First-principles data

formula  symmetry  case  functional  remark  result
gas-phase reaction GeMe3(NEtMe) → GeMe2(NEtMe) + Me  -  -  CCSD(T)//PBE0-D3(BJ)  -  bond dissociation enthalpy at 298 K 324.7 kJ/mol
the reaction SiBr3Cl* → SiBr3* + Cl* on Si-terminated tetragonal WSi2(112)  -  -  harmonic transition-state theory on r²SCAN+rVV10//rev-vdW-DF2  the same calculation in rev-vdW-DF2 missed its lab check on barriers  decadic logarithm of the forward rate coefficient in s⁻¹ at 200 °C 4.8; decadic logarithm of the forward rate coefficient in s⁻¹ at 300 °C 6.3; decadic logarithm of the forward rate coefficient in s⁻¹ at 400 °C 7.4; log10 of the reverse rate constant in s⁻¹ at 300 °C, per site at unit coverages -9.2; log10 of the fraction of gas-phase collisions with the surface that lead to reaction at 300 °C -6.4
R3m InGaZnO<sub>4</sub> with 25% of the In atoms replaced by W (3.1×10²¹ cm⁻³)  -  Ga/Zn layer-ordered crystal, periodic neutral dopants, pristine r2SCAN cell, no SOC  TASK on r²SCAN geometries  the same calculation in HSE06 missed its lab check; dopant states pin the Fermi level, so the carrier count is an estimate  rigid-band optical mass m*<sub>opt</sub> along c of the undoped crystal at matched electron density 0.317 m₀; rigid-band optical mass m*<sub>opt</sub> perpendicular to c of the undoped crystal at matched electron density 0.318 m₀
fluorinated α-Al<sub>2</sub>O<sub>3</sub>(0001) with 15.3 F/nm²  -  ligand transfer F* + BBr3 → Br* + BFBr2, which hands Br to a top Al atom (originally bonded to 3 O and 3 F), lateral cell area of 1.37 nm²  r²SCAN+rVV10  not checked against measurements  reactant adsorption energy before reaction (negative means binding) -0.33 eV; E<sub>rxn</sub> for the most stable form of the surface found, isolated reactants to isolated products 0.75 eV
otherwise clean Ge(001)-2×1  -  reaction SiH2Cl* → SiHCl* + H* (decomposition of an adsorbed fragment; the group's H moves to a surface Ge atom that is bonded to its site, and its Si atom bonds to a surface Ge atom that is bonded to its site) at neighbouring atoms of two dimers in one row (Ge-SiH2Cl and Ge-Cl), 2.56 nm² cell  RPBE//r²SCAN+rVV10  not checked against measurements  reaction energy into the product at the optimal site identified -0.05 eV
Cu  Fm-3m  V on Cu's site at the extrinsic stacking fault on (111)  r2SCAN meta-GGA  -  magnetic moment of the vanadium atom on the lattice site closest to the fault 2.00 μB; μ(V) far from the fault 2.00 μB
In-Zn-O in the amorphous phase (In:Zn at. ratio 1:2)  -  O atom (bonded to 2 In and 2 Zn; 3.66 Å from the defect) at interstitial H (charge +1; as a hydroxyl; nearest metals Zn at 2.4 Å, Zn at 2.6 Å, Zn at 2.6 Å, Zn at 2.6 Å and Zn at 2.7 Å)  r2SCAN meta-GGA  such values missed their lab check; a learned potential made the glass; the structure isn't a minimum in HSE06  ¹⁷O C_Q 1.22 MHz; EFG asymmetry parameter η 0.37
aqueous complexation of [Hg(H<sub>2</sub>O)<sub>6</sub>]²⁺ by C<sub>2</sub>H<sub>7</sub>NO yielding [Hg(C<sub>2</sub>H<sub>7</sub>NO)(H<sub>2</sub>O)<sub>3</sub>]²⁺ + 3 H<sub>2</sub>O  -  ligand, in any protonation state: ethanolamine  PBE0-D3(BJ)/SMD//B3LYP-D4 with 12 explicit outer waters  the same calculation in ωB97M-V/SMD missed its lab check; the method's mean absolute error on like measurements is 2.2 log units  log₁₀ K<sub>bind</sub> (25 °C) 11.0
Si(100)-(2×1) with H-Si-Si-H surface dimers  -  reaction Si-H* + MoCl5 → Si-Cl* + MoHCl4 (ligand's swap with surface hydrogen), 1.18 nm² slab cell  transition-state theory on HSE06-D3(BJ)//r²SCAN+rVV10  not checked against measurements  log10 k<sub>ads</sub>→TS (k in s⁻¹) at 400 °C 7.0
amorphous SiO<sub>2</sub> on (010) β-Ga<sub>2</sub>O<sub>3</sub>  -  O atom (bonded to 1 Si at 1.59 Å and 1 Ga at 1.76 Å with an angle of 131°; 1.1 Å into the amorphous SiO2 from the interface) in a stack  r²SCAN ΔSCF on HSE06 geometries  atoms' shifts narrowly missed their lab check; one small model of the interface; includes this model's interface dipole  O 1s XPS chemical shift from the mean line in the interior of the β-Ga<sub>2</sub>O<sub>3</sub> layer 0.08 eV
germanium (space group Fd-3m) substitutionally doped with thallium to 6.8×10²⁰ atoms/cm³ (1.56 atomic percent)  -  periodic charge-neutral doping, pristine r2SCAN lattice constants, SOC not included, using the L-valley conduction band edge  HSE06 on r²SCAN geometries  this method missed its lab check; the band edge that is followed isn't the host's outermost in this method  calculated doped-minus-undoped band gap difference using the host-like band edges -0.130 eV
pristine Ru(0001)  -  inhibitor layer of (diethylamino)trimethylsilane (bound by SiMe3(NEt2) → SiC7H18N* + ½ H2), lateral cell area: 1.57 nm²  r²SCAN+rVV10  this method missed its lab check on layers' densities and losses  incremental reaction energy per molecule from 1.3 to 1.9 molecules per nm² -1.08 eV; incremental reaction energy per molecule from 1.9 to 2.5 molecules per nm² 0.21 eV
CH<sub>3</sub>CH(CH<sub>3</sub>)NCHCHNC(CH<sub>2</sub>)CH<sub>3</sub>* dissociation to CH<sub>3</sub>CH(CH<sub>3</sub>)NCHCNC(CH<sub>2</sub>)CH<sub>3</sub>* + H* on Ni-terminated δ-Ni<sub>2</sub>Si(100) (cell axes ordered b < a < c)  -  -  r²SCAN+rVV10//rev-vdW-DF2  the same calculation in rev-vdW-DF2 missed its lab check  activation energy from the adsorbed reactant 0.99 eV; transition-state energy referenced to the vapor-phase reactant -2.56 eV
a Si dangling bond (backed by two Si and one O) with added H near the interface of HfO2/nitrided SiO2 on Si(001)  -  0.4 Å into the Si from interface 4, the lower (001) face of Si against SiO2  HISS  one site in one model; shallow levels aren't counted; a lower structure may be missing  charge state of lowest formation energy over the whole Si band gap 0.00 e
reaction IrO(OH)⁺(g) → IrO(g) + OH⁺(g)  -  -  ωB97M-V//ωB97X-D3(BJ)  not checked against measurements; unsure, as CCSD(T) disagrees; a ground state's spin is unsure  ΔE of dissociation at 0 K 7.68 eV
Ir(cyclo[CCH2CH2CHCHCH2CH2CH])(MeCp) adsorbed on Ir(111) precovered with 5.0 O per nm²  -  simulation cell of 1.61 nm² in the surface plane  r²SCAN+rVV10//rev-vdW-DF2  the same calculation in rev-vdW-DF2 missed its lab check on clean surfaces  E<sub>form</sub> (ref. Ir(s), CH<sub>4</sub>(g), H<sub>2</sub>(g)) 13.11 eV; change in adsorption energy relative to the clean surface (positive = weaker binding) 0.55 eV
a free-standing (111) film of 8 cation layers cut from polar orthorhombic (Pca21) ZrO2  -  polar axis c, with 4 × (O replaced by 2 F) on each face per 46 Å² cell  r²SCAN+rVV10  not checked against measurements; the k-mesh can miss a band edge  electron affinity χ of the positively poled surface, referenced to the bulk conduction band minimum 3.47 eV; depth of the bulk conduction band minimum below the vacuum level of the negative polar face 5.36 eV
pristine Pt(111)  -  reaction Hf(NMe2)4 → C8H23HfN4* + H* (by C-H scission; Hf(NMe2)4 = tetrakis(dimethylamido)hafnium), lateral cell area: 1.07 nm²  r²SCAN+rVV10  not checked against measurements; its electronic state is in doubt  ΔE, separated reactants → adsorbed products -3.95 eV
amorphous GeO<sub>2</sub> network  -  reaction Ge-O + H2 → Ge-H + H-O of one molecule with one Ge-O bond, representative scissile bond of 1.74 Å, attacked Ge center 4-fold coordinated by O, departing O 2-fold by Ge with a bond angle of 126°  PBE0-D3(BJ) on r²SCAN+rVV10 geometries  not checked against measurements; a learned potential made the glass  insertion energy of the intact molecule from the gas phase to a site beside the bond in the empty glass -0.10 eV
amorphous mixed oxide of indium, gallium and zinc in the atomic proportions 1:3:2  -  O vacancy (charge +1; the missing O was bonded to 2 Ga and 1 Zn; nearest metals Ga at 1.9 Å, Ga at 1.9 Å, Zn at 2.8 Å, Ga at 3.2 Å and Ga at 3.3 Å)  LAK on r²SCAN geometries  not checked against measurements; a learned potential made the glass; this form is never the stable one in HSE06  second-moment width √M<sub>2</sub> of the full In, Ga and H ESR hyperfine envelope 47.3 mT; standard deviation σ of the entire In, Ga and H hyperfine pattern in ESR after removing the nucleus with the largest contribution 23.9 mT; participation ratio (PR) of the spin density as a fraction of a roughly 170-atom cell 0.048
isolated neutral Br–Te diatomic system  -  lowest electronic state found, classical scattering, repulsive part of the potential, vs. center-of-mass energy  scalar-relativistic LDA  not checked against measurements  momentum-transport cross section for collisions at 100 eV 5.16 Å²; momentum-transport cross section for collisions at 300 eV 3.22 Å²; momentum-transport cross section for collisions at 1000 eV 1.78 Å²; momentum-transport cross section for collisions at 3000 eV 0.930 Å²
CH3CHC adsorbed on Mo(321)  -  -  optB88-vdW//rev-vdW-DF2  the same calculation in rev-vdW-DF2 missed its lab check  formation energy (reference species: CH<sub>4</sub>(g), H<sub>2</sub>(g)) 1.69 eV
HCl adsorbed on α-cristobalite SiO2(101) with 4.9 OCH3 per nm²  -  coverage 0.61 per nm², intact  RPA+rSE@PBEsol//r²SCAN+rVV10  not checked against measurements  ΔE<sub>ads</sub> (negative means binding) -0.34 eV
BH<sub>3</sub>/Rh(111) adsorption system  -  -  RPBE//rev-vdW-DF2  the same calculation in rev-vdW-DF2 missed its lab check  binding energy to the surface (negative if bound) -2.04 eV